Cs₂PdS₂ in Cmc2₁, #36 by r2SCAN => lattice parameter a 3.716 Å, b 12.71 Å, c lattice constant 12.83 Å, ρ 4.782 g/cm^3, mean nearest-neighbour (NN) spacing 2.834 Å, shortest nearest-neighbor distance 2.400 Å
Cu₂HgO₄ in I4₁/a, #88, zinc at the mercury position, 1-in-4 replacement by HSE06 => theoretical widest gap in the density of states around E_F 1.745 eV, theoretical ε(lowest unoccupied) − ε(highest occupied) 1.745 eV